Computed values

Within transition-state theory on rev-vdW-DF2//r²SCAN+rVV10, the reaction MoO2(acac)* + H2 → MoHO(OH)(acac)* on amorphous MoO3 with 4.1 OH per nm² (a model of molybdenum's native oxide), carrying the product of O-H* + MoO2(acac)2 → O-MoO2(acac)* + Hacac (1.46 nm² supercell, gas pressure 10 Pa) (remark: not checked against measurements; a structure isn't fully relaxed; one patch of a glass that a learned potential made; the precursor's own reaction is doubtful; with estimated vibrations) is found to have a log10 of the rate constant of the reaction from the adsorbed state in s⁻¹ (250 °C) of -5.2.